Calculated properties

In-Zn-O in the amorphous phase (In:Zn at. ratio 2:1), O atom (bonded to 4 In at 2.10 to 2.61 Å), undefected host, quenched structure no. 8 / r²SCAN (remark: such values missed their lab check; a learned potential made the glass) / quadrupole coupling C_Q of ¹⁷O -1.85 MHz / field-gradient asymmetry η 0.52
amorphous 2:1:3 indium-gallium-zinc oxide, O atom (bonded to 2 In and 1 Ga at 1.84 to 2.31 Å), undefected host, quenched structure no. 6 / r²SCAN (remark: such values missed their lab check; a learned potential made the glass; the sign means little, as η is near 1) / quadrupole coupling C_Q of ¹⁷O -4.92 MHz / field-gradient asymmetry η 0.98
amorphous 3:2:1 indium-gallium-zinc oxide, O atom (bonded to 3 In, 1 Ga and 1 Zn at 2.07 to 2.43 Å), undefected host, quenched structure no. 5 / HSE06 on r2SCAN geometries (remark: such values missed their lab check; a learned potential made the glass) / quadrupole coupling C_Q of ¹⁷O 1.53 MHz
In-Ga-O in the amorphous phase (In:Ga at. ratio 1:2), O atom (bonded to 1 In and 3 Ga; 3.75 Å from the defect) at an O vacancy (charge +2; the missing O was bonded to 1 In and 2 Ga; nearest metals Ga at 2.1 Å, In at 2.1 Å, Ga at 2.2 Å, Ga at 2.6 Å and Ga at 3.4 Å) / HSE06 on r2SCAN geometries (remark: such values missed their lab check; a learned potential made the glass) / quadrupole coupling C_Q of ¹⁷O -2.59 MHz
amorphous 1:4:1 indium-gallium-zinc oxide, O atom (bonded to 1 Ga and 2 Zn at 1.79 to 1.95 Å), undefected host, quenched structure no. 7 / HSE06 on r2SCAN geometries (remark: such values missed their lab check; a learned potential made the glass) / quadrupole coupling C_Q of ¹⁷O 3.70 MHz
Ga-Zn-O in the amorphous phase (Ga:Zn at. ratio 2:1), O atom (bonded to 1 Ga and 2 Zn; to 1 Ga and 3 Zn without the defect; 3.80 Å from the defect) at interstitial H (charge +1; as a hydroxyl; nearest metals Ga at 2.2 Å, Ga at 2.4 Å, Ga at 2.6 Å, Ga at 3.1 Å and Zn at 3.3 Å) / HSE06 on r2SCAN geometries (remark: such values missed their lab check; a learned potential made the glass) / quadrupole coupling C_Q of ¹⁷O 5.03 MHz
In-Zn-O in the amorphous phase (In:Zn at. ratio 5:1), O atom (bonded to 4 In; 3.10 Å from the defect) at an O vacancy (charge 0; the missing O was bonded to 3 In; nearest metals In at 1.6 Å, In at 1.9 Å, In at 2.1 Å, In at 3.6 Å and In at 3.6 Å) / LAK on r2SCAN geometries (remark: such values missed their lab check; a learned potential made the glass) / quadrupole coupling C_Q of ¹⁷O 1.27 MHz
amorphous 2:3:1 indium-gallium-zinc oxide, O atom (bonded to 2 In and 2 Ga; to 1 In and 2 Ga without the defect; 3.32 Å from the defect) at interstitial H (charge -1; as a hydroxyl; nearest metals Zn at 2.3 Å, Zn at 2.4 Å, In at 2.6 Å, Ga at 2.6 Å and Ga at 2.7 Å) / LAK on r2SCAN geometries (remark: such values missed their lab check; a learned potential made the glass; metals trap two of the electrons, and in HSE06 such forms are almost never as stable as charge +1; includes a lasting rearrangement of the glass) / quadrupole coupling C_Q of ¹⁷O -1.06 MHz
Ga-Zn-O in the amorphous phase (Ga:Zn at. ratio 1:5), O atom (bonded to 4 Zn; 3.31 Å from the defect) at an O vacancy (charge +2; the missing O was bonded to 4 Zn; nearest metals Zn at 2.0 Å, Zn at 2.2 Å, Zn at 2.6 Å, Zn at 2.9 Å and Zn at 3.3 Å) / LAK on r2SCAN geometries (remark: such values missed their lab check; a learned potential made the glass) / quadrupole coupling C_Q of ¹⁷O 3.64 MHz
Ga-Zn-O in the amorphous phase (Ga:Zn at. ratio 1:2), O atom (bonded to 1 Ga and 3 Zn; to 1 Ga and 2 Zn without the defect; 3.91 Å from the defect) at an O vacancy (charge +2; the missing O was bonded to 1 Ga and 2 Zn; nearest metals Zn at 1.9 Å, Ga at 2.2 Å, Zn at 2.6 Å, Ga at 3.2 Å and Ga at 3.9 Å) / r²SCAN (remark: such values missed their lab check; a learned potential made the glass; includes a lasting rearrangement of the glass) / quadrupole coupling C_Q of ¹⁷O -2.95 MHz / field-gradient asymmetry η 0.34
Ga-Zn-O in the amorphous phase (Ga:Zn at. ratio 5:1), O atom (bonded to 4 Ga; 2.60 Å from the defect) at an O vacancy holding two H (charge 0; as two H on metals; the missing O was bonded to 3 Ga; nearest metals Ga at 1.7 Å, Ga at 1.9 Å, Ga at 2.1 Å, Zn at 2.9 Å and Ga at 3.0 Å) / LAK on r2SCAN geometries (remark: such values missed their lab check; a learned potential made the glass) / quadrupole coupling C_Q of ¹⁷O 2.70 MHz
In-Ga-O in the amorphous phase (In:Ga at. ratio 2:1), O atom (bonded to 2 In and 2 Ga; 2.85 Å from the defect) at an O vacancy holding two H (charge +2; as one H on metal and a hydroxyl; the missing O was bonded to 2 In and 2 Ga; nearest metals Ga at 1.9 Å, In at 2.2 Å, In at 2.3 Å, Ga at 3.3 Å and Ga at 3.5 Å) / LAK on r2SCAN geometries (remark: such values missed their lab check; a learned potential made the glass) / quadrupole coupling C_Q of ¹⁷O -2.13 MHz